First-principles data

Calculations on the noncentrosymmetric orthorhombic Pca2₁ polymorph of Hf0.5Zr0.5O2 (clamped to the polar phase's (011) plane at -3% biaxial strain, in its own lowest orientation, one quasi-random Hf16Zr16O64 cell) with r²SCAN (remark: not checked against measurements) yield a shortest cell edge in the pseudocubic setting of 5.064 Å, an intermediate pseudocubic lattice constant of 5.068 Å and a largest pseudocubic lattice parameter of 5.109 Å.

With PBEsol, we obtain for Sc-substituted polar orthorhombic HfO2 with Sc on 12.5% of cation sites and 3.12% of the O sites vacant to compensate it (clamped to the polar phase's (111) plane at 0% biaxial strain, in its own lowest orientation, one quasi-random Hf28Sc4O62 cell) (remark: not checked against measurements) a shortest cell edge in the pseudocubic setting of 5.033 Å, an intermediate pseudocubic lattice constant of 5.063 Å and a largest pseudocubic lattice parameter of 5.194 Å.

With PBEsol, we obtain for Si/Sn co-doped tetragonal HfO2 (P42/nmc) with 6.25% Si and 6.25% Sn on the cation sites (stress-free, one quasi-random Hf28Si2Sn2O64 cell) (remark: not checked against measurements; the tetragonal cell is distorted, and is tetragonal only on average) a shortest cell edge in the pseudocubic setting of 5.030 Å, an intermediate pseudocubic lattice constant of 5.064 Å and a largest pseudocubic lattice parameter of 5.241 Å.

With r²SCAN, we obtain for ZrO2 + 12.5 at.% Tb (cation basis), orthorhombic Pbca, antipolar, with 3.12% of O sites empty to balance the dopant charge (stress-free, one quasi-random Zr28Tb4O62 cell) (remark: not checked against measurements) a shortest cell edge in the pseudocubic setting of 5.101 Å, an intermediate pseudocubic lattice constant of 5.163 Å and a largest pseudocubic lattice parameter of 5.291 Å.

With r²SCAN, we obtain for Hf0.5Zr0.5O2 + 6.25 at.% Sr (cation basis), orthorhombic Pbca, antipolar, with 3.12% of O sites empty to balance the dopant charge (clamped to the polar phase's (111) plane at -2% biaxial strain, in its own lowest orientation, one quasi-random Hf15Zr15Sr2O62 cell) (remark: not checked against measurements) a shortest cell edge in the pseudocubic setting of 5.009 Å, an intermediate pseudocubic lattice constant of 5.107 Å and a largest pseudocubic lattice parameter of 5.248 Å.

With r²SCAN, we obtain for scandium- and chlorine-doped tetragonal ZrO2 (space group P42/nmc) with Sc on 6.25% of the cation sites and Cl on 3.12% of the anion sites (stress-free, one quasi-random Zr30Sc2O62Cl2 cell) (remark: not checked against measurements; the tetragonal cell is distorted, and is tetragonal only on average) a shortest cell edge in the pseudocubic setting of 5.131 Å, an intermediate pseudocubic lattice constant of 5.144 Å and a largest pseudocubic lattice parameter of 5.305 Å.

With r2SCAN+rVV10, we obtain for Sn:Hf0.5Zr0.5O2 in the non-polar Pbcn phase, 6.25% Sn on cation sites (clamped to the polar phase's (001) plane at -2% biaxial strain, in its own lowest orientation, one quasi-random Hf15Zr15Sn2O64 cell) (remark: not checked against measurements) a shortest cell edge in the pseudocubic setting of 4.936 Å, an intermediate pseudocubic lattice constant of 5.150 Å and a largest pseudocubic lattice parameter of 5.708 Å.